DFT results

formula; space group; theory; energy of formation [eV/atom]
TiWNi14; P4/mmm; r²SCAN; -0.10